First-principles data

Calculations on LiLuSn in P6$_3$mc, No. 186 with r2SCAN meta-GGA yield an avg. Bader vol. (Li) of 3.5 Å^3, an avg. Bader vol. (Lu) of 18.0 Å^3 and an avg. Bader vol. (Sn) of 43.9 Å^3.

With r2SCAN meta-GGA, we obtain for GaSn$_3$Ti$_{12}$ in Pmmm, No. 47 an avg. Bader vol. (Ti) of 14.4 Å^3, an avg. Bader vol. (Ga) of 24.1 Å^3 and an avg. Bader vol. (Sn) of 28.4 Å^3.

With r2SCAN+rVV10, we obtain for SrLa4Y3Te8 in R-3m an avg. Bader vol. (Sr) of 18.8 Å^3, an avg. Bader vol. (La) of 25.1 Å^3, an avg. Bader vol. (Y) of 17.6 Å^3 and an avg. Bader vol. (Te) of 42.7 Å^3.

Calculations on PuNi3-type ThFe3 in R-3m with r2SCAN meta-GGA yield an avg. Bader vol. (Th) of 21.9 Å^3 and an avg. Bader vol. (Fe) of 14.5 Å^3.

With r2SCAN meta-GGA, we obtain for Bi$_2$Mo$_3$O$_{16}$Te$_2$ in C2/c, No. 15 an avg. Bader vol. (Bi) of 17.0 Å^3, an avg. Bader vol. (Mo) of 9.0 Å^3, an avg. Bader vol. (Te) of 19.0 Å^3 and an avg. Bader vol. (O) of 13.8 Å^3.

With r2SCAN+rVV10, we obtain for F$_6$GeH$_{10}$N$_4$ in P2$_1$/c, No. 14 an avg. Bader vol. (Ge) of 5.4 Å^3, an avg. Bader vol. (N) of 11.6 Å^3, an avg. Bader vol. (H) of 2.6 Å^3 and an avg. Bader vol. (F) of 14.1 Å^3.

Calculations on RaSr2As2 in P-3m1 with r2SCAN+rVV10 yield an avg. Bader vol. (Ra) of 35.5 Å^3, an avg. Bader vol. (Sr) of 23.0 Å^3 and an avg. Bader vol. (As) of 52.6 Å^3.

With r2SCAN meta-GGA, we obtain for Sc2CuAl in Fm-3m an avg. Bader vol. (Sc) of 12.2 Å^3, an avg. Bader vol. (Cu) of 22.6 Å^3 and an avg. Bader vol. (Al) of 27.0 Å^3.